Computed values

crystal & space group & system & functional & remark & result \\
\hline
the reaction Co(CO)4* → Co(CO)3* + CO* on Co/Si-terminated CoSi(100) precovered with 13.7 Si per nm² & - & 1.17 nm² cell & RPBE//rev-vdW-DF2 & the saddle has no imaginary mode on a rigid slab; the surface itself rearranges; the clean surface's value is doubtful & change in transition-state energy from the clean surface, with both energies relative to the gas 0.84 eV \\
bixbyite In₂O₃ & Ia3̄ & point defect Sb_In, q = +2, In site (6 × O, 2.18 Å) & DFT-r2SCAN & - & ⟨q_Bader⟩ over 6 O atoms at 2.0 Å from the defect centre -1.28 e; ⟨q_Bader⟩ over 6 In atoms at 3.4 Å from the defect centre 1.93 e; ⟨q_Bader⟩ over 3 In atoms at 3.9 Å from the defect centre 1.94 e \\
polar orthorhombic (Pca21) ZrO₂ with Si on 3.12% of the cation sites and Ti on 3.12% of the cation sites & - & zero stress, one Zr₃₀SiTiO₆₄ special quasirandom structure (SQS) & DFT-r2SCAN & the polar phase is strongly distorted; linear only in small fields & mean static dielectric constant at fixed strain 39.9; κ along the long axis a (static, fixed strain) 20.2; low-frequency dielectric constant along [010], clamped cell 36.7; static dielectric constant along the polar c axis at fixed strain 62.9 \\
an As vacancy with added S near the interface of Al2O3 on As-terminated In0.5Ga0.5As(001) & - & 1.1 Å into the In0.5Ga0.5As from interface 1, the upper As-terminated (001) face of In0.5Ga0.5As against Al2O3 & HISS & one site in one model; not checked against measurements & E_bind of S (isolated-atom reference, positive = stable against loss of the atom), same charge +1 with and without the atom 5.35 eV; binding energy relative to an isolated S atom (positive if bound) with the Fermi level at the valence band maximum of In₀.₅Ga₀.₅As 4.57 eV; energy cost of removing the bound S as a free atom with EF at mid-gap of In₀.₅Ga₀.₅As 5.35 eV; S binding energy Eb (free-atom reference, positive if bound, EF at the In₀.₅Ga₀.₅As CBM) 5.35 eV \\
amorphous Ga-Zn oxide (Ga:Zn = 1:2) & - & O atom (bonded to 3 Ga; 3.63 Å from the defect) at an O vacancy holding two H (charge +2; as one H on metal and a hydroxyl; the missing O was bonded to 4 Zn; nearest metals Zn at 1.8 Å, Zn at 1.9 Å, Zn at 2.1 Å, Zn at 2.4 Å and Zn at 3.4 Å) & HSE06 on r²SCAN geometries & such values missed their lab check; a learned potential made the glass & ¹⁷O quadrupole coupling C_Q (eQV_zz/h) 6.13 MHz \\
HfO₂ & - & knocked-on hafnium atom, monoclinic (baddeleyite), β = 99° with a < b < c, 7-coordinated by O, N = 192, T = 0 K, recoil direction d = [0.39 -0.19 -1], 57° from the direction to a bonded neighbour, 1.2 Å miss distance from the O atom 3.5 Å ahead, one trajectory, recoil energy 42.8 eV & PBEsol on r²SCAN geometries & not checked against measurements & E_stored (relaxed defect configuration) 2.77 eV \\
solid Ir(thd)3 & - & C2/c molecular crystal, 4 f.u. per primitive unit cell, hypothetical packing using the Sc analogue as template, disorder reduced to one ordered configuration & r²SCAN+rVV10//rev-vdW-DF2 & the same calculation in rev-vdW-DF2 missed its lab check on differences between like compounds & ΔE_sub (static, no vibrations) 147.5 kJ mol⁻¹; subl. enthalpy (298 K, ΔE_static − 2RT approximation) 142.5 kJ mol⁻¹ \\
amorphous In-Ga-Zn oxide (In:Ga:Zn = 2:1:1) & - & O atom (of a hydroxyl; neighbours Ga at 1.89 Å (which has 4 O), In at 2.22 Å (6 O); H at 0.966 Å; 0.97 Å from the defect) at interstitial H (charge +1; as a hydroxyl; nearest metals Ga at 2.5 Å, In at 2.7 Å, In at 3.0 Å, In at 3.3 Å and Zn at 3.5 Å) & LAK with a full core hole on r²SCAN geometries & such values missed their lab check; a learned potential made the glass & change in oxygen K-edge X-ray absorption onset energy from that of the same atom without the defect 1.89 eV; E_centroid(with defect) − E_centroid(without defect) for the same atom's O K-edge absorption 1.09 eV \\
ReCl₅ + H₂O₂ → Re(OOH)Cl₄ + HCl (gas-phase protonolysis) & - & - & CCSD(T)//ωB97X-D3(BJ) & the same calculation in ωB97M-V missed its lab check on activation energies; strong spin-orbit coupling is left out; its basis overbinds saddles with such heavy atoms, so the barrier is probably too low & H(TS) − H(separated reactants) at 298 K on the triplet (S = 1) surface 10.2 kJ mol⁻¹ \\
dissociative electron ionisation of an isolated SnCl₃(NCO) molecule giving neutral SnCl₂(NCO), Cl⁺ and 2 outgoing electrons & - & - & CCSD(T)//ωB97X-D3(BJ) & not checked against measurements & thermochemical threshold at 0 K 16.53 eV \\
bare rutile SnO2(110) & - & ordered monolayer of the thiol C10H5F17S (R-SH → RS* + H*, R = 1H,1H,2H,2H-perfluorodecyl, H* on a surface anion), 2.33 molecules per nm², 1 per cell & rev-vdW-DF2 & this kind of calculation missed its lab check; sensitive to the slab's thickness & monolayer thickness (top atom of the uncoated surface to top atom of the molecules, excluding H) 9.8 Å \\
oxygen vacancy (V_O) in amorphous indium gallium zinc oxide with In:Ga:Zn = 2:1:2 & - & EF = E_CBM, μ = ½E(O₂) & HISS & a learned potential made the glass; not checked against measurements & standard deviation over samples of the lowest formation energy plus long-range migration barrier, charge +2 0.15 eV \\